Within HSE06 on r²SCAN geometries, crystalline SiGe (F-43m) containing 6.25 Pb_Ge impurities per hundred Ge sites (1.5×10²¹ cm⁻³) (non-SOC calculation, ordered alloy host at its undoped r2SCAN lattice constants, periodic neutral impurity array) (remark: not checked against measurements) is found to have a conduction band velocity normalized to the undoped band's at the level one electron per dopant would reach (corrected for the dopant array's band folding) of 1.01, a spectral weight of the unfolded conduction band at the level corresponding to one electron per dopant of 96 %, a relative Pb weight in conduction-band states at the one-electron-per-dopant filling level of 4.3 % and a projected weight of the undoped conduction band on the atom to be replaced, at the level one electron per dopant would reach of 3.3 %.
Ti-doped ZnO (P63mc, 2.08% of Zn sites substituted, 8.8×10²⁰ cm⁻³) (non-SOC calculation, ordered array of neutral impurities, host at its undoped r2SCAN lattice constants) was studied in TASK on r²SCAN geometries (remark: not checked against measurements), where its zone-folding-corrected Fermi velocity ratio v<sub>F</sub>(doped)/v<sub>F</sub>(undoped band) equals 0.97, its unfolded-band spectral weight at k<sub>F</sub> equals 95 %, its Ti-derived fraction of the band at the Fermi level E<sub>F</sub> equals 2.1 % and its pre-doping band weight on the replaced atom at E<sub>F</sub> equals 0.9 %.
Hf-doped ZnO (P63mc, 1.39% of Zn sites substituted, 5.9×10²⁰ cm⁻³) (non-SOC calculation, ordered array of neutral impurities, host at its undoped r2SCAN lattice constants) was studied in LAK on r²SCAN geometries (remark: not checked against measurements), where its zone-folding-corrected Fermi velocity ratio v<sub>F</sub>(doped)/v<sub>F</sub>(undoped band) equals 0.99, its unfolded-band spectral weight at k<sub>F</sub> equals 98 %, its Hf-derived fraction of the band at the Fermi level E<sub>F</sub> equals 0.6 % and its pre-doping band weight on the replaced atom at E<sub>F</sub> equals 0.6 %.
Within LAK on r²SCAN geometries, InGaZnO<sub>4</sub> (R3m) containing 1.4×10²¹ cm⁻³ of Hf_In defects (11.1% of In sites) (ordered uncharged dopants of point symmetry m, crystal with separate gallium and zinc layers, r2SCAN-optimized lattice of the undoped material, spin-orbit effects ignored) (remark: not checked against measurements; another form is close in energy, and other methods may prefer it) is found to have a zone-folding-corrected Fermi velocity ratio v<sub>F</sub>(doped)/v<sub>F</sub>(undoped band) of 0.97, an unfolded-band spectral weight at k<sub>F</sub> of 97 %, a Hf-derived fraction of the band at the Fermi level E<sub>F</sub> of 1.3 % and a pre-doping band weight on the replaced atom at E<sub>F</sub> of 2.9 %.